Calculated properties

Q: What does r²SCAN give for chalcopyrite BeSiAs2 [I-42d] (temperature: 600)?
A: The lattice thermal conductivity along the c axis at 600 K (BTE, r2SCAN) is 49.33 W/m-K.